First-principles data

* NiCoGeO4 [Imma]: HSE calculated band gap 3.28 eV
* BaFeAtO6 [P312]: HSE calculated band gap 2.01 eV
* titanium nickel antimonide TiNi15Sb4 [P4/mmm]: r²SCAN calculated band gap 0.00 eV
* PbTi(BO3)2 [R-3]: HSE calculated band gap 3.97 eV
* intermetallic V6FePt [Pm-3]: r²SCAN calculated band gap 0.00 eV
* intermetallic Sc3RhPd2Sn3 [P-62m]: HSE calculated band gap 0.00 eV
* CsAmPS4 [P21/m]: HSE calculated band gap 1.44 eV
* LiUO2(AsO4)·4H2O [P4/n]: HSE calculated band gap 5.02 eV
* Ba2La3Cu2CmO10 [Amm2]: HSE calculated band gap 3.44 eV
* C9H9NO2 [P-1]: HSE calculated band gap 4.03 eV
* bismuth zinc indium oxide BiZnIn2O6 [R3]: HSE calculated band gap 0.78 eV
* K3LiZn2F9 [P-3m1]: HSE calculated band gap 0.00 eV
* KTlSiS3 [C2/m]: HSE calculated band gap 2.95 eV
* lanthanum rhodium silicide La2Rh3Si5 [Ibam]: r²SCAN calculated band gap 0.00 eV [observed: band gap 0 eV (oI40 (Co3Si5U2 type), a metal, no gap)]
* Rb3V(PO4)2 [P-3m1]: HSE calculated band gap 3.08 eV
* intermetallic ScMnPt2 [I4/mmm]: r²SCAN calculated band gap 0.00 eV